DFT results

gallium zinc oxide (amorphous, 1 Ga per 2 Zn), Zn atom (bonded to 4 O; 3.32 Å from the defect) at an O vacancy (charge +2; the missing O was bonded to 4 Zn; nearest metals Zn at 1.9 Å, Zn at 2.1 Å, Zn at 2.4 Å, Zn at 3.0 Å and Zn at 3.3 Å) / LAK on r2SCAN geometries (remark: such values missed their lab check; a learned potential made the glass) / nuclear quadrupole coupling constant C_Q of ⁶⁷Zn -19.0 MHz
amorphous InGaZnO4 of low density (5.53 g/cm³), In atom (bonded to 5 O; 3.78 Å from the defect) at interstitial H (charge +1; as a hydroxyl; nearest metals Zn at 2.4 Å, Ga at 2.7 Å, Zn at 2.8 Å, Ga at 2.8 Å and Zn at 2.9 Å) / LAK on r2SCAN geometries (remark: such values missed their lab check, which had only other elements; a learned potential made the glass) / QCC C_Q for In-115 -182 MHz
gallium zinc oxide (amorphous, 1 Ga per 1 Zn), O atom (bonded to 2 Ga and 1 Zn; 3.72 Å from the defect) at interstitial H (charge +1; as a hydroxyl; nearest metals Ga at 2.4 Å, Zn at 2.6 Å, Ga at 3.2 Å, Zn at 3.4 Å and Zn at 3.6 Å) / HSE06 on r2SCAN geometries (remark: such values missed their lab check; a learned potential made the glass; includes a lasting rearrangement of the glass) / nuclear quadrupole coupling constant C_Q of ¹⁷O 5.59 MHz
bare (0001) face of low quartz (SiO₂) terminated by siloxane groups, reaction H2 → H* + H* (dissociative adsorption), slab area 1.44 nm² per cell / transition-state theory on HSE06-D3(BJ)//r2SCAN+rVV10 with a ωB97M-V cluster correction (remark: r2SCAN+rVV10 missed its lab check on barriers; another bond may react more easily; may be largely strain) / log10 of the reaction rate per free site (s⁻¹) from the gas phase at 1 Torr and 100 °C -41.0 / log10 of the reaction rate per free site (s⁻¹) from the gas phase at 1 Torr and 200 °C -31.5 / log10 of the reaction rate per free site (s⁻¹) from the gas phase at 1 Torr and 300 °C -25.3 / log10 of the reaction rate per free site (s⁻¹) from the gas phase at 1 Torr and 400 °C -20.9
added fluorine atom in amorphous TiN, energetically preferred site at half saturation, equilibrated with an ideal F₂ gas reservoir, averaged over cells / DFT (r2SCAN) (remark: not checked against measurements; the glass itself settled at a site, which makes this unsure; a most stable site has a host atom moved to another place, and a lower one may have been missed; a cell of the glass isn't fully settled; a learned potential made the glass) / decadic logarithm of the 25 °C gas pressure in bars -162.9 / decadic logarithm of the 100 °C gas pressure in bars -128.5 / decadic logarithm of the 400 °C gas pressure in bars -67.7
2H-tungsten diselenide, phosphorus on the selenium site paired with a tungsten vacancy, 2H polytype, at the measured lattice, charge -2, C1 but nearly Cs symmetry, local vibrational mode: the 2nd highest of 2 / DFT (r2SCAN) (remark: the ground state's spin is unsure; may depend on the cell's size and k-points; may lie within the host's longitudinal optical band) / proportion of the vibrational mode's kinetic energy localised on the phosphorus of the defect 0.76 / kinetic energy distribution (KED) fraction for one tungsten atom 2.43 Å from the defect's phosphorus 0.10 / kinetic energy distribution (KED) fraction for one tungsten atom 2.44 Å from the defect's phosphorus 0.09 / kinetic energy distribution (KED) fraction for one selenium atom 2.31 Å from the defect's phosphorus 0.04 / angle of the mode eigenvector to the crystallographic c axis at the defect's phosphorus atom 88 deg
amorphous Si2N2O with 1.7 NH2, 3.4 OH and 3.4 NH per nm², etch step (*O)Si(OH)3 + H2O(g) → *OH + Si(OH)4(g) (H2O breaking the last Si-O back bond; once the site has reacted with 2 H2O), at the Si that starts bonded to O at 1.62, O at 1.63, O at 1.63 and O at 1.68 Å, whose 1.68 Å bond breaks, 1.18 nm² cell / r2SCAN+rVV10 (remark: one patch of a glass that a learned potential made; one site of one small amorphous model; the surface is metastable, as it has a lower form) / zero-point energy term ΔZPE in the reaction barrier from the adsorbed state -0.08 eV / transition-state ZPVE relative to that of the separated reactants 0.04 eV / ZPE correction to the reactant adsorption energy 0.12 eV
amorphous In2O3, In atom (bonded to 5 O; to 7 O without the defect; 2.32 Å from the defect) at an O vacancy (charge 0; the missing O was bonded to 4 In; nearest metals In at 2.0 Å, In at 2.1 Å, In at 2.3 Å, In at 2.8 Å and In at 3.4 Å) / DFT (r2SCAN) (remark: such values missed their lab check, which had only other elements; a learned potential made the glass; the structure isn't a minimum in HSE06; it may ionize in a larger cell) / QCC C_Q for In-115 -211 MHz / electric-field-gradient (EFG) asymmetry η 0.48
Ir(hfac)(CO)₂(ads) → Ir(CF₃C(O)CC(CF₃)O)(CO)₂(ads) + H(ads) on Ir(211) bearing 2.2 B atoms per square nanometre, 1.82 nm² cell, hfac: hexafluoroacetylacetonate / optB88-vdW//rev-vdW-DF2 (remark: the same calculation in rev-vdW-DF2 missed its lab check on clean surfaces' barriers; it binds differently on the clean surface) / transition-state energy relative to that on the clean surface, both referenced to the gas phase 0.38 eV
solid Lu(C2H12B2N)3(thf) (C2H12B2N has SMILES [BH3-][N+]([BH3-])(C)C), P21/c phase, molecular solid, 4 formula units in each primitive cell / rev-vdW-DF2 (remark: this method missed its lab check on differences between like compounds; melting and decomposition are ignored; this method overstates metal-organics' vapor pressures, on average over tenfold; this functional's sublimation energies depend on the pseudopotentials) / log10 of the vapor pressure in Pa at 25 °C -9.5 / log10 of the vapor pressure in Pa at 200 °C 0.5 / log10 of the vapor pressure in Pa at 250 °C 2.1 / log10 of the vapor pressure in Pa at 300 °C 3.5 / solid–vapour equilibrium temperature at 1 Torr 523 K
(110)-oriented silicon with hydrogen surface termination outside the reaction site, band of the umbrella of CH3 bonded to Si (one mode per cell) at the reacting site after the step SiH3CH3(g) → SiH3* + CH3* (at two bonded surface atoms (bare Si and bare Si)), supercell cross-section 1.3 nm² / rev-vdW-DF2 (remark: not checked against measurements; the product may have lower forms) / IR intensity per cell with the field normal to the surface 4.5 km/mol
amorphous In-Ga oxide (In:Ga = 2:1), In atom (bonded to 5 O; to 6 O without the defect; 2.43 Å from the defect) at an O vacancy holding one H (charge -1; as H on metal; the missing O was bonded to 4 In; nearest metals In at 2.0 Å, In at 2.2 Å, In at 2.4 Å, In at 2.6 Å and Ga at 3.4 Å) / LAK on r2SCAN geometries (remark: such values missed their lab check, which had only other elements; a learned potential made the glass; it may ionize in a larger cell; metals trap two of the electrons, and in HSE06 such forms are almost never as stable as charge +1; includes a lasting rearrangement of the glass) / QCC C_Q for In-115 110 MHz
clean AlN(10-10), C atom (in C9H17HfN2; bonded to 3 H and N; 2.7 Å above the adsorbate-free surface's top heavy atom; one of 2 alike) of reacted HfCp(NMe2)3 (split into C9H17HfN2 (on Al and N) and C2H6N (on Al)), surface coverage 0.59 nm⁻² / PBEsol ΔSCF on r2SCAN+rVV10 geometries (remark: not checked against measurements; other products may be lower) / C 1s core-level shift (CLS) from the C site with 3 H and one N as bonded neighbors in gas-phase Hf(C5H5)(NMe2)3 -0.38 eV
HfO₂/SiO₂/Si₀.₇₅Ge₀.₂₅(001) (channel strained to Si), Si atom (bonded to 1 O at 1.67 Å, 1 C at 1.86 Å, 1 Si at 2.32 Å and 1 Ge at 2.33 Å; bonded to the added C; 0.7 Å into the Si0.75Ge0.25 from the Si0.75Ge0.25/SiO2 interface at the channel's upper face) at a Si dangling bond (backed by one Ge, one O and one Si) with added CH3 (charge 0; 0.2 Å into the amorphous SiO2 from the Si0.75Ge0.25/SiO2 interface at the channel's upper face) in a stack / PBEsol ΔSCF on HSE06 geometries (remark: atoms' shifts narrowly missed their lab check; one small model of the interface; the alloy is an ordered stand-in; the frozen core made Si's shifts 12% too large in test molecules) / ΔEB(Si 2p) relative to the same atom in the defect-free system -0.04 eV / Si 2p core-level shift in the initial-state approximation, with respect to the same atom in the absence of the defect -0.01 eV / final-state component of the Si 2p CLS vs. the same atom in the defect-free cell -0.03 eV
a-InGaZnO (In:Ga:Zn = 3:2:1), O atom (bonded to 2 In, 1 Ga and 1 Zn; 2.47 Å from the defect) at interstitial H (charge +1; as a hydroxyl; nearest metals Ga at 2.4 Å, Ga at 2.6 Å, Ga at 2.6 Å, In at 2.6 Å and In at 2.9 Å) / DFT (r2SCAN) (remark: not checked against measurements; a learned potential made the glass; without the cell's charged background, about 0.2 eV higher per unit of positive charge; with the core hole its sign may differ) / O 1s BE shift (initial state only) vs. mean O BE of the defect-free film 0.27 eV / initial-state O 1s core-level shift (CLS) from the same atom's binding energy in the pristine structure 0.07 eV
cubic Y2O3 (Ia-3), Hf on Y's site, charge 0, spin 1/2, on the Y site with 6 O at a mean 2.28 Å, about C1 symmetry, nucleus: O with 4 Y at 2.21 to 2.29 Å, 4.47 Å from the atom with the most spin / hybrid DFT (HSE06) (remark: the sign means little, as η is near 1) / ¹⁷O NQCC -0.90 MHz / EFG asymmetry (Vxx − Vyy)/Vzz 0.92
zinc-blende indium phosphide (F-43m), phosphorus-on-indium antisite paired with a hydrogen interstitial defect, charge +1, atom: In with 4 P at 2.54 to 2.65 Å, 4.1 Å from the defect / DFT (r2SCAN) / QTAIM atomic charge of In in the ground state 0.83 e / In Bader charge variation ΔQ with respect to the perfect lattice 0.01 e
loss of neutral OAc from rearranged La(OAc)₃⁺ in the gas phase, giving La(OAc)₂⁺ / ωB97M-V//ωB97X-D3(BJ) (remark: not checked against measurements) / ΔE_diss(0 K) 1.51 eV
Zn₂SnO₄ (P₄₁₂₂) with 6.25% of the Zn sites occupied by W (1.5×10²¹ cm⁻³), uncharged dopants in a regular array, each next to 6 oxygen atoms, r2SCAN lattice as before doping, point symmetry 2 at the dopant, SOC ignored / HSE06 on r2SCAN geometries (remark: not checked against measurements; unreliable, as the coarse k-mesh may polarize the carriers falsely) / valence band edge spin splitting (minority minus majority) 0.029 eV / conduction band edge spin splitting (minority minus majority) 0.041 eV
Al₃Ni₂ (P-3m1), free-standing (11-20) nanofilm (thickness 1.4 nm), number of atomic layers: 7, T: 300 K, transport axis: [1-100] / PBEsol on rescaled r2SCAN geometries (remark: not checked against measurements) / width-normalized ballistic conductance at ΔEF = -0.2 eV 10.9 G₀/nm / width-normalized ballistic conductance at ΔEF = -0.1 eV 10.7 G₀/nm / width-normalized ballistic conductance at ΔEF = +0.1 eV 10.3 G₀/nm / width-normalized ballistic conductance at ΔEF = +0.2 eV 10.6 G₀/nm
short-circuited Mo(110)/Pca2_1-ZrO₂(001)/Mo(110) heterostructure, 8 cation planes thick, bcc Mo strained to fit the film, abrupt single-domain model, polarization counted from cubic fluorite, with 1/2 O removed and 1/2 N added for each outermost cation at its top interface, polarized away from the top interface / PBEsol on r2SCAN+rVV10 geometries (remark: not checked against measurements) / Ez in the film (+z along the out-of-plane polarization) 0.5 MV/cm
cubic La2O3 (Ia-3), interstitial P / hybrid DFT (HSE06) (remark: a lower state may be missing; r2SCAN misplaces the host's 4f levels; an unsure finite-size correction; the host's gap may be too narrow; this method missed its lab check) / (+5/+3) CTL above the VBM 2.60 eV / (+5/+3) CTL below the CBM 2.35 eV
gallium zinc oxide (amorphous, 1 Ga per 5 Zn), O atom (bonded to 2 Ga and 1 Zn; 2.88 Å from the defect) at an O vacancy holding one H (charge +1; as H on metal; the missing O was bonded to 2 Ga and 1 Zn; nearest metals Ga at 1.9 Å, Ga at 2.0 Å, Zn at 2.6 Å, Zn at 3.0 Å and Zn at 3.4 Å) / HSE06 on r2SCAN geometries (remark: such values missed their lab check; a learned potential made the glass) / nuclear quadrupole coupling constant C_Q of ¹⁷O -4.24 MHz
aqueous [RhCl3(H2O)3], octahedral, singlet / B3LYP-D4/C-PCM with no outer waters / harmonic frequency of the highest-energy normal mode 3778 cm-1
RuAl (Pm-3m), randomly placed Ag atoms on Ru sites, 2.8 per 100 lattice sites, or 6% of the Ru sites / DFT (PBEsol) / atomic RMSD from ideal lattice sites 0.06 Å / ε_max, largest principal strain against the volume-matched perfect crystal, in any cell, ±2 pp 0.2 %
boron phosphide (F-43m), sheared along [-1-12] on (111), cell otherwise free to relax / DFT (r2SCAN) / strain perpendicular to the slip plane at a shear strain of 1.4% 0.0 % / strain perpendicular to the slip plane at a shear strain of 3.5% 0.0 % / strain perpendicular to the slip plane at a shear strain of 7% 0.2 % / strain perpendicular to the slip plane at a shear strain of 10.5% 0.5 % / strain perpendicular to the slip plane at a shear strain of 14% 0.9 % / strain perpendicular to the slip plane at a shear strain of 17.5% 1.5 %
quartz-type germanium dioxide, phosphorus on the germanium site paired with an oxygen vacancy, charge -1, atom: P with 4 O at 1.48 to 1.59 Å, part of the defect / DFT (r2SCAN) (remark: the vacancy's electrons may be shared out unevenly) / QTAIM atomic charge of P in the ground state 3.75 e
anatase (titanium dioxide), nitrogen on the oxygen site, spin-polarized, total moment 0 μB at charge state +7 and 1 μB at charge state +6 / hybrid DFT (HSE06) (remark: it has rearranged away from the named sites; the same atoms are lower as another defect; one charge is never the lowest (negative U); an unsure charge correction; from an extrapolated curve; such values missed their lab check) / Franck–Condon shift dFC in charge state +6, from the geometry of charge state +7 1.77 eV
Sn at the Σ9 (114)[1-10] symmetric tilt grain boundary in fcc Rh, substituting for Rh, 0.82 solute atoms per nm² / DFT (r2SCAN) / closest Sn-Rh approach 2.69 Å / net Bader charge of the Sn solute atom 0.85 e / change in grain boundary normal expansion with respect to the clean boundary 0.04 Å
wurtzite-phase AlN in which phosphorus occupies 4.17% of the anion positions, zero stress, Al₄₈P₂N₄₆ supercell, homogeneous polarization switching via the layered hexagonal phase / r2SCAN+rVV10 (remark: not checked against measurements) / switching barrier Eb 291.7 meV per formula unit / energy difference between the reversed and initial states at fixed dopant positions 0.0 meV per formula unit / half the switched polarization along c 130.7 μC cm⁻²
a perfect crystal of C11b MoSi2, pulled normal to (101) at 0 K with the lateral lattice held and no shear, in its smallest cell, which allows no slip / DFT (PBEsol) (remark: not checked against measurements) / theoretical strength σth (maximum normal stress in tension) 42.7 GPa
ferroelectric lithium tantalate (R3c), gold interstitial defect / DD-RSH-CAM (remark: a lower state may be missing; spin-orbit coupling matters here, and is left out; less sure for a partly filled d or f shell; the guest may have taken a host atom's site; this method missed its lab check) / (+3/+1) CTL above the VBM 2.69 eV / (+3/+1) CTL below the CBM 3.85 eV / (+1/0) CTL above the VBM 5.88 eV / donor ionization energy (+1/0) 0.66 eV